r2SCAN predicts that La2Pd4AsP3 (space group No. 38) has a mean distance from P to its 5 nearest neighbours of 2.448 Å.